Calculated properties

r2SCAN meta-GGA gives MgZn4Te5(312) (space group I-4) a surface energy of 0.33 J/m².
r2SCAN+rVV10 gives the (102) surface of Cd2PCl (space group I-42d) a surface energy of 0.53 J/m².
r2SCAN meta-GGA gives Sc7Ti4N12(021) (space group P1) a surface energy of 1.28 J/m².
r2SCAN+rVV10 predicts that SOF2(11-1) (space group P21/c) has a surface energy of 0.14 J/m².